DFT results

Q: What does HSE06 on r²SCAN geometries give for a Zn atom (bonded to 4 O; to 5 O without the defect; 2.38 Å from the defect) at an O vacancy holding two H (charge +2; as one H on metal and a hydroxyl; the missing O was bonded to 1 In and 3 Zn; nearest metals Zn at 1.8 Å, In at 2.0 Å, Zn at 2.4 Å, Zn at 2.4 Å and In at 3.6 Å) in amorphous InGaZnO_x (In/Ga/Zn molar ratio 5/1/6) (remark: such values missed their lab check; a learned potential made the glass; includes a lasting rearrangement of the glass)?
A: The QCC C_Q for Zn-67 is 26.4 MHz.

Task: estimate the LAK on r²SCAN geometries result for a Zn atom (neighbours O at 1.92, 1.97 and 2.04 Å; H at 1.67 Å; nearest metal In at 3.07 Å; 1.67 Å from the defect) at an O vacancy holding one H (charge -1; as H on metal; the missing O was bonded to 3 In and 1 Zn; nearest metals Zn at 1.9 Å, In at 2.2 Å, In at 2.6 Å, In at 3.1 Å and Zn at 3.7 Å) in amorphous InGaZnO_x (In/Ga/Zn molar ratio 1/1/2) (remark: such values missed their lab check; a learned potential made the glass; metals trap two of the electrons, and in HSE06 such forms are almost never as stable as charge +1; includes a lasting rearrangement of the glass).
Answer: QCC C_Q for Zn-67 -15.7 MHz and asymmetry parameter of the nuclear quadrupole interaction 0.20

Q: What does DFT-r2SCAN give for a Zn atom (bonded to 4 O at 1.89 to 2.10 Å) in amorphous InGaZnO4 with a low mass density of 5.53 g cm⁻³ (pristine structure from quench run 8) (remark: such values missed their lab check; a learned potential made the glass)?
A: The QCC C_Q for Zn-67 is 19.6 MHz and the asymmetry parameter of the nuclear quadrupole interaction is 0.55.

Task: estimate the DFT-r2SCAN result for a Zn atom (bonded to 4 O; 3.65 Å from the defect) at interstitial H (charge -1; as H on metal; nearest metals Ga at 1.6 Å, Zn at 2.4 Å, Ga at 3.0 Å, Ga at 3.2 Å and Zn at 3.3 Å) in amorphous Ga-Zn oxide (Ga:Zn = 1:1) (remark: such values missed their lab check; a learned potential made the glass; usually not the lowest form at this charge).
Answer: QCC C_Q for Zn-67 20.9 MHz and asymmetry parameter of the nuclear quadrupole interaction 0.55

Q: What does DFT-r2SCAN give for a Zn atom (bonded to 4 O; 3.52 Å from the defect) at an O vacancy (charge +2; the missing O was bonded to 1 In, 1 Ga and 2 Zn; nearest metals Zn at 2.1 Å, Zn at 2.2 Å, In at 2.4 Å, Ga at 2.5 Å and In at 3.0 Å) in amorphous InGaZnO_x (In/Ga/Zn molar ratio 2/1/3) (remark: such values missed their lab check; a learned potential made the glass)?
A: The QCC C_Q for Zn-67 is -5.2 MHz and the asymmetry parameter of the nuclear quadrupole interaction is 0.62.

Q: What does HSE06 on r²SCAN geometries give for a Zn atom (bonded to 4 O at 1.90 to 2.03 Å) in amorphous In-Zn oxide (In:Zn = 1:1) (defect-free, quenched sample 2) (remark: such values missed their lab check; a learned potential made the glass)?
A: The QCC C_Q for Zn-67 is 15.0 MHz.

Task: estimate the DFT-r2SCAN result for a Zn atom (bonded to 5 O; 2.80 Å from the defect) at interstitial H (charge -1; as a hydroxyl; nearest metals Ga at 2.5 Å, In at 2.5 Å, In at 2.6 Å, In at 2.7 Å and Zn at 2.8 Å) in amorphous In-Ga-Zn oxide (In:Ga:Zn = 1:1:4) (remark: such values missed their lab check; a learned potential made the glass; it may ionize in a larger cell; metals trap two of the electrons, and in HSE06 such forms are almost never as stable as charge +1; includes a lasting rearrangement of the glass).
Answer: QCC C_Q for Zn-67 8.8 MHz and asymmetry parameter of the nuclear quadrupole interaction 0.83

Q: What does HSE06 on r²SCAN geometries give for a Zn atom (bonded to 4 O; 3.97 Å from the defect) at interstitial H (charge -1; as H on metal; nearest metals Ga at 1.6 Å, Zn at 2.1 Å, In at 2.7 Å, Zn at 3.2 Å and Ga at 3.3 Å) in amorphous In-Ga-Zn oxide (In:Ga:Zn = 1:3:6) (remark: such values missed their lab check; a learned potential made the glass; usually not the lowest form at this charge; includes a lasting rearrangement of the glass)?
A: The QCC C_Q for Zn-67 is -15.7 MHz.

Q: What does DFT-r2SCAN give for a Zn atom (bonded to 4 O; 3.56 Å from the defect) at interstitial H (charge -1; as H on metal; nearest metals Zn at 1.6 Å, Zn at 1.8 Å, Zn at 1.8 Å, Zn at 2.5 Å and Zn at 3.3 Å) in amorphous In-Zn mixed oxide with a molar In-to-Zn ratio of 1:3 (remark: such values missed their lab check; a learned potential made the glass; usually not the lowest form at this charge)?
A: The QCC C_Q for Zn-67 is -14.1 MHz and the asymmetry parameter of the nuclear quadrupole interaction is 0.84.

Q: What does HSE06 on r²SCAN geometries give for a Zn atom (bonded to 4 O at 1.93 to 2.03 Å) in amorphous Ga-Zn mixed oxide with a molar Ga-to-Zn ratio of 1:2 (pristine structure from quench run 1) (remark: such values missed their lab check; a learned potential made the glass)?
A: The QCC C_Q for Zn-67 is -15.7 MHz.

Task: estimate the HSE06 on r²SCAN geometries result for a Zn atom (bonded to 4 O; 3.33 Å from the defect) at interstitial H (charge -1; as H on metal; nearest metals Zn at 1.7 Å, Zn at 1.8 Å, Zn at 2.6 Å, Zn at 3.3 Å and Zn at 3.3 Å) in amorphous Ga-Zn mixed oxide with a molar Ga-to-Zn ratio of 1:5 (remark: such values missed their lab check; a learned potential made the glass; usually not the lowest form at this charge).
Answer: QCC C_Q for Zn-67 -20.4 MHz

Task: estimate the HSE06 on r²SCAN geometries result for a Zn atom (bonded to 4 O; 3.73 Å from the defect) at interstitial H (charge +1; as a hydroxyl; nearest metals Zn at 2.4 Å, Zn at 2.5 Å, In at 2.8 Å, Ga at 3.0 Å and In at 3.1 Å) in amorphous InGaZnO_x (In/Ga/Zn molar ratio 2/1/2) (remark: such values missed their lab check; a learned potential made the glass).
Answer: QCC C_Q for Zn-67 -23.2 MHz

Q: What does DFT-r2SCAN give for a Zn atom (bonded to 4 O at 1.91 to 2.03 Å) in amorphous InGaZnO_x (In/Ga/Zn molar ratio 2/2/1) (pristine structure from quench run 4) (remark: such values missed their lab check; a learned potential made the glass)?
A: The QCC C_Q for Zn-67 is -20.5 MHz and the asymmetry parameter of the nuclear quadrupole interaction is 0.44.

Task: estimate the DFT-r2SCAN result for a Zn atom (bonded to 4 O; 3.59 Å from the defect) at an O vacancy holding one H (charge +1; as H on metal; the missing O was bonded to 3 Ga; nearest metals Ga at 1.9 Å, Ga at 2.3 Å, Ga at 2.3 Å, Zn at 2.5 Å and Ga at 3.4 Å) in amorphous InGaZnO_x (In/Ga/Zn molar ratio 1/2/1) (remark: such values missed their lab check; a learned potential made the glass).
Answer: QCC C_Q for Zn-67 33.0 MHz and asymmetry parameter of the nuclear quadrupole interaction 0.31

Task: estimate the DFT-r2SCAN result for a Zn atom (bonded to 3 O; to 4 O without the defect; 1.58 Å from the defect) at an O vacancy (charge 0; the missing O was bonded to 3 In and 1 Zn; nearest metals Zn at 1.6 Å, In at 1.9 Å, In at 2.5 Å, In at 2.9 Å and In at 3.1 Å) in amorphous In-Ga-Zn oxide (In:Ga:Zn = 3:1:2) (remark: such values missed their lab check; a learned potential made the glass; it may ionize in a larger cell).
Answer: QCC C_Q for Zn-67 21.9 MHz and asymmetry parameter of the nuclear quadrupole interaction 0.34

Task: estimate the DFT-r2SCAN result for a Zn atom (bonded to 4 O; 3.59 Å from the defect) at an O vacancy holding one H (charge -1; as H on metal; the missing O was bonded to 4 In; nearest metals Ga at 1.7 Å, In at 1.7 Å, In at 1.8 Å, In at 3.2 Å and Zn at 3.6 Å) in amorphous In-Ga-Zn oxide (In:Ga:Zn = 4:1:1) (remark: such values missed their lab check; a learned potential made the glass; it may ionize in a larger cell; metals trap two of the electrons, and in HSE06 such forms are almost never as stable as charge +1).
Answer: QCC C_Q for Zn-67 -36.1 MHz and asymmetry parameter of the nuclear quadrupole interaction 0.86